Relaxed structures from a DFT study of these cases:
- Mg in place of one Rh atom in the top plane of the stepped Rh(211) surface
- Mg in place of one Rh atom 0.7 Å below the stepped Rh(211) surface
- Mg in place of one Rh atom 2.2 Å below the stepped Rh(211) surface
- Mg in place of one Rh atom 4.5 Å below the stepped Rh(211) surface

They can include metastable forms, forms that only their symmetry keeps from distorting, and reference structures, such as a clean host or a free molecule. Many lattices were held, and may come from another functional. Learned potentials proposed many of the starting structures, and made any amorphous part.

A slab (1 Mg and 55 Rh atoms), relaxed in rev-vdW-DF2 with the first 16 atoms held:
56
Lattice="8.5123 0 0 -1.7025 8.3403 0 0 0 23.6" pbc="T T F"
Rh 4.256 1.738 5.5
Rh 5.959 3.823 5.5
Rh -0.851 5.908 5.5
Rh 0.851 7.993 5.5
Rh 6.81 1.39 6.277
Rh 0 3.475 6.277
Rh 1.702 5.56 6.277
Rh 3.405 7.645 6.277
Rh 0.851 1.042 7.054
Rh 2.554 3.128 7.054
Rh 4.256 5.213 7.054
Rh 5.959 7.298 7.054
Rh 3.405 0.695 7.831
Rh 5.107 2.78 7.831
Rh 6.81 4.865 7.831
Rh 0 6.95 7.831
Rh 5.979 0.336 8.578
Rh 7.677 2.415 8.578
Rh 0.867 4.503 8.584
Rh 2.571 6.59 8.584
Rh 1.716 2.075 9.376
Rh 3.416 4.161 9.378
Rh 5.12 6.245 9.376
Rh -1.694 8.333 9.382
Rh 4.268 1.731 10.141
Rh 5.967 3.813 10.141
Rh -0.848 5.899 10.135
Rh 0.861 7.991 10.135
Rh 6.812 1.389 10.916
Rh 0.005 3.472 10.891
Rh 1.701 5.562 10.907
Rh 3.409 7.642 10.891
Rh 0.847 1.047 11.699
Rh 2.552 3.128 11.695
Rh 4.255 5.215 11.695
Rh 5.953 7.301 11.699
Rh 3.4 0.705 12.447
Rh 6.8 4.868 12.447
Rh -0.002 6.952 12.432
Rh 5.106 2.781 12.468
Rh 0.853 4.506 13.198
Rh 2.565 6.603 13.198
Rh 5.98 0.341 13.254
Rh 7.671 2.413 13.254
Rh -1.677 8.319 14.022
Rh 1.697 2.085 14.051
Rh 3.418 4.16 14.066
Rh 5.107 6.26 14.051
Rh 4.243 1.74 14.733
Rh 5.954 3.835 14.733
Rh -0.865 5.908 14.726
Rh 0.848 8.006 14.726
Rh 1.654 5.6 15.443
Rh 0.016 3.569 15.458
Rh 3.316 7.611 15.458
Mg 6.839 1.367 15.701

A slab (1 Mg and 55 Rh atoms), relaxed in rev-vdW-DF2 with the first 16 atoms held:
56
Lattice="8.5123 0 0 -1.7025 8.3403 0 0 0 23.6" pbc="T T F"
Rh 4.256 1.738 5.5
Rh 5.959 3.823 5.5
Rh -0.851 5.908 5.5
Rh 0.851 7.993 5.5
Rh 6.81 1.39 6.277
Rh 0 3.475 6.277
Rh 1.702 5.56 6.277
Rh 3.405 7.645 6.277
Rh 0.851 1.042 7.054
Rh 2.554 3.128 7.054
Rh 4.256 5.213 7.054
Rh 5.959 7.298 7.054
Rh 3.405 0.695 7.831
Rh 5.107 2.78 7.831
Rh 6.81 4.865 7.831
Rh 0 6.95 7.831
Rh 5.973 0.336 8.583
Rh 7.681 2.415 8.576
Rh 0.87 4.502 8.58
Rh 2.574 6.587 8.576
Rh 1.715 2.074 9.376
Rh 3.419 4.16 9.376
Rh 5.116 6.249 9.373
Rh -1.695 8.333 9.373
Rh 5.969 3.819 10.129
Rh -0.85 5.906 10.144
Rh 0.857 7.984 10.129
Rh 4.262 1.733 10.153
Rh 6.809 1.385 10.903
Rh 0 3.473 10.901
Rh 1.705 5.561 10.901
Rh 3.41 7.647 10.903
Rh 0.852 1.038 11.688
Rh 2.557 3.125 11.701
Rh 4.261 5.212 11.688
Rh 5.961 7.296 11.699
Rh 6.798 4.867 12.436
Rh -0.005 6.962 12.436
Rh 3.413 0.711 12.489
Rh 5.093 2.769 12.489
Rh 5.953 0.352 13.231
Rh 7.661 2.411 13.214
Rh 0.859 4.511 13.215
Rh 2.575 6.607 13.214
Rh 1.682 2.084 14.013
Rh 3.402 4.19 14.012
Rh 5.129 6.23 14.055
Rh -1.674 8.324 14.055
Rh 6.003 3.826 14.733
Rh -0.844 5.902 14.743
Rh 0.857 7.949 14.733
Mg 4.137 1.835 15.138
Rh 6.784 1.386 15.455
Rh -0.021 3.495 15.459
Rh 1.679 5.577 15.459
Rh 3.404 7.672 15.455

A slab (1 Mg and 55 Rh atoms), relaxed in rev-vdW-DF2 with the first 16 atoms held:
56
Lattice="8.5123 0 0 -1.7025 8.3403 0 0 0 23.6" pbc="T T F"
Rh 4.256 1.738 5.5
Rh 5.959 3.823 5.5
Rh -0.851 5.908 5.5
Rh 0.851 7.993 5.5
Rh 6.81 1.39 6.277
Rh 0 3.475 6.277
Rh 1.702 5.56 6.277
Rh 3.405 7.645 6.277
Rh 0.851 1.042 7.054
Rh 2.554 3.128 7.054
Rh 4.256 5.213 7.054
Rh 5.959 7.298 7.054
Rh 3.405 0.695 7.831
Rh 5.107 2.78 7.831
Rh 6.81 4.865 7.831
Rh 0 6.95 7.831
Rh 5.977 0.332 8.583
Rh 7.681 2.422 8.566
Rh 0.869 4.503 8.581
Rh 2.568 6.586 8.566
Rh 1.713 2.074 9.382
Rh 3.418 4.162 9.382
Rh 5.121 6.25 9.379
Rh -1.695 8.328 9.379
Rh 5.965 3.818 10.142
Rh -0.832 5.892 10.135
Rh 0.857 7.987 10.142
Rh 4.273 1.724 10.154
Rh 6.829 1.402 10.89
Rh 0.007 3.474 10.906
Rh 1.705 5.554 10.906
Rh 3.397 7.624 10.89
Rh 0.826 1.039 11.697
Rh 2.555 3.126 11.701
Rh 4.254 5.238 11.697
Rh 5.966 7.291 11.709
Rh 6.801 4.873 12.447
Rh -0.01 6.957 12.447
Rh 3.383 0.704 12.453
Rh 5.095 2.8 12.453
Mg 5.965 0.343 13.21
Rh 7.685 2.434 13.231
Rh 0.869 4.503 13.226
Rh 2.557 6.579 13.231
Rh 1.722 2.071 14.067
Rh 3.423 4.154 14.067
Rh 5.119 6.219 14.089
Rh -1.664 8.336 14.089
Rh 4.274 1.723 14.747
Rh 5.968 3.8 14.739
Rh -0.85 5.907 14.728
Rh 0.875 7.988 14.739
Rh 6.803 1.408 15.451
Rh -0.023 3.499 15.462
Rh 1.674 5.578 15.462
Rh 3.386 7.649 15.451

A slab (1 Mg and 55 Rh atoms), relaxed in rev-vdW-DF2 with the first 16 atoms held:
56
Lattice="8.5123 0 0 -1.7025 8.3403 0 0 0 23.6" pbc="T T F"
Rh 4.256 1.738 5.5
Rh 5.959 3.823 5.5
Rh -0.851 5.908 5.5
Rh 0.851 7.993 5.5
Rh 6.81 1.39 6.277
Rh 0 3.475 6.277
Rh 1.702 5.56 6.277
Rh 3.405 7.645 6.277
Rh 0.851 1.042 7.054
Rh 2.554 3.128 7.054
Rh 4.256 5.213 7.054
Rh 5.959 7.298 7.054
Rh 3.405 0.695 7.831
Rh 5.107 2.78 7.831
Rh 6.81 4.865 7.831
Rh 0 6.95 7.831
Rh 5.98 0.332 8.574
Rh 7.68 2.415 8.574
Rh 0.867 4.503 8.579
Rh 2.571 6.591 8.579
Rh 1.691 2.077 9.384
Rh 3.416 4.161 9.382
Rh 5.113 6.268 9.384
Rh -1.688 8.328 9.376
Rh 4.25 1.733 10.143
Rh 5.962 3.83 10.143
Rh -0.848 5.902 10.145
Rh 0.857 7.991 10.145
Mg 6.809 1.391 10.912
Rh 0.023 3.498 10.911
Rh 1.707 5.557 10.913
Rh 3.388 7.618 10.911
Rh 0.862 1.044 11.712
Rh 2.557 3.125 11.709
Rh 4.259 5.21 11.709
Rh 5.959 7.287 11.712
Rh 3.423 0.703 12.456
Rh 5.093 2.792 12.476
Rh 6.806 4.846 12.456
Rh -0.009 6.957 12.453
Rh 0.869 4.504 13.229
Rh 2.571 6.588 13.229
Rh 5.971 0.343 13.253
Rh 7.668 2.421 13.253
Rh 1.719 2.071 14.07
Rh 3.409 4.167 14.086
Rh 5.124 6.241 14.07
Rh -1.695 8.334 14.059
Rh -0.846 5.906 14.737
Rh 0.854 7.988 14.737
Rh 4.258 1.735 14.764
Rh 5.962 3.821 14.764
Rh 6.776 1.418 15.476
Rh -0.016 3.521 15.476
Rh 1.672 5.586 15.474
Rh 3.357 7.652 15.476
